First-principles data

Calculations on AgFeSiO4 (space group Pnma) with r2SCAN meta-GGA yield a total magnetic moment per atom of 0.00 Bohr magnetons per atom.
Calculations on Co5Pd3SiGe3 (space group P3m1) (on the lattice of Co5Ni3SiGe3) with GGA-PBE yield a total magnetic moment per atom of 0.12 Bohr magnetons per atom.
With GGA-PBEsol, we obtain for CrFeNiZn (space group P4mm) a total magnetic moment per atom of 1.49 Bohr magnetons per atom.
Calculations on FeCo3PtNi3 (space group P4mm) (+2% uniaxial strain along [001]) with r2SCAN meta-GGA yield a total magnetic moment per atom of 1.43 Bohr magnetons per atom.
In the lab, CMn3Sn (Pm-3m) shows a saturation moment per atom of 0.42 μB (perovskite, ferromagnetic, per Mn atom). With WC, we obtain for CMn₃Sn (space group Pm-3m) a total magnetic moment per atom of 0.59 Bohr magnetons per atom.
With GGA-PBEsol, we obtain for Al₄Co₂MnNi (space group Cmmm) (Cmmm configuration, 43% heteroatomic pairs) a total magnetic moment per atom of 0.09 Bohr magnetons per atom.
With DFT-LDA, we obtain for high-temperature O₅V₃ (space group C2/c) (-2% biaxial strain parallel to (001)) a total magnetic moment per atom of 0.53 Bohr magnetons per atom.
With GGA-PBE, we obtain for Bi2RuFeO6 (space group R3) (-0.8% uniaxial strain along [0001]) (remark: doubtful) a total magnetic moment per atom of 0.39 Bohr magnetons per atom.
Experimentally, unstrained AlCo2Cr (Fm-3m) has a saturation moment per atom of 0.388 μB (ground state). With DFT-LDA, we obtain for full-Heusler AlCo₂Cr (+2.4% biaxial strain parallel to (001)) a total magnetic moment per atom of 0.75 Bohr magnetons per atom.
With WC, we obtain for a sheet of VSnS2Se2 (remark: doubtful) a total magnetic moment per atom of 0.10 Bohr magnetons per atom.
With r2SCAN meta-GGA, we obtain for Fe₃Mn₂Ni₇ (space group Fmmm) (remark: doubtful: it relaxed to a cell whose proportions differ from the given one's by over 8%) a total magnetic moment per atom of 1.80 Bohr magnetons per atom.
Calculations on Fe3Co2Ni (space group P4/mmm) with GGA-PBE yield a total magnetic moment per atom of 2.05 Bohr magnetons per atom.
Calculations on AlGa₂GdO₆ (space group R3) (+0.75% uniaxial deformation along [0001]) with GGA-PBEsol yield a total magnetic moment per atom of 0.70 Bohr magnetons per atom.
Calculations on a sheet of CrGaS2I2 with r2SCAN meta-GGA yield a total magnetic moment per atom of 0.50 Bohr magnetons per atom.
With WC, we obtain for AgCoCuSn (space group F-43m) a total magnetic moment per atom of 0.13 Bohr magnetons per atom.
With GGA-PBE, we obtain for Co₆Ge₆Ti (space group P6/mmm) a total magnetic moment per atom of 0.01 Bohr magnetons per atom.
With r2SCAN meta-GGA, we obtain for Cr₃O₇Sb (space group R3m) a total magnetic moment per atom of 0.82 Bohr magnetons per atom.
When GaMn3 (I4/mmm) is measured, the saturation moment per atom is 0.1 μB (D0_22). Calculations on D022 GaMn₃ (space group I4/mmm) with GGA-PBEsol yield a total magnetic moment per atom of 0.40 Bohr magnetons per atom.
With BLYP+U, we obtain for MnS (space group Cmc2₁) (lattice fixed to that of MnSe) a total magnetic moment per atom of 0.00 Bohr magnetons per atom.
With r2SCAN meta-GGA, we obtain for CoPb₃S₄ (space group Cmmm) (remark: not the ground state) a total magnetic moment per atom of 0.37 Bohr magnetons per atom.
Calculations on CoRu (space group Pm-3m) with GGA-PBEsol yield a total magnetic moment per atom of 0.76 Bohr magnetons per atom.
With GGA-PBEsol, we obtain for Mn₅O₈ (space group C2/m) (+1% biaxial strain parallel to (001)) (remark: doubtful: this method may have relaxed the cell to another structure than the given one) a total magnetic moment per atom of 0.08 Bohr magnetons per atom.
Calculations on CsCl-type MnRh with DFT-LDA yield a total magnetic moment per atom of 2.02 Bohr magnetons per atom.
Calculations on CuFe₄Mn₇O₁₆ (space group C222) with PBE+U yield a total magnetic moment per atom of 0.71 Bohr magnetons per atom.
Calculations on MnZn3 (space group P4/mmm) with RPBE yield a total magnetic moment per atom of 0.00 Bohr magnetons per atom.
Experiment gives unstrained Ni3Fe (Cu3Au type, Pm-3m) a saturation moment per atom of 1.2 μB (ordered, approximate). Calculations on L12 Ni3Fe (space group Pm-3m) (-1.5% biaxial strain in the (001) plane) with GGA-PBE yield a total magnetic moment per atom of 1.18 Bohr magnetons per atom.
With PW91, we obtain for CuIn₈Mn₂Zn (space group P422) a total magnetic moment per atom of 0.01 Bohr magnetons per atom.
With r2SCAN meta-GGA, we obtain for Al₈Co₃KO₁₇ (space group R3m) a total magnetic moment per atom of 0.00 Bohr magnetons per atom.
With GGA-PBEsol, we obtain for AlC₂Mn₆Sn (space group P4/mmm) a total magnetic moment per atom of 0.69 Bohr magnetons per atom.
Calculations on CrO₃Y (space group Pnma) (-1% biaxial strain parallel to (100)) with r2SCAN meta-GGA (remark: not the ground state) yield a total magnetic moment per atom of 0.60 Bohr magnetons per atom.
Calculations on a sheet of SeTeV with GGA-PBEsol yield a total magnetic moment per atom of 0.30 Bohr magnetons per atom.
Calculations on Fe₃Se₃Tl (space group P6₃/m) (lattice fixed to that of Fe₃TlTe₃) with PW91 yield a total magnetic moment per atom of 0.87 Bohr magnetons per atom.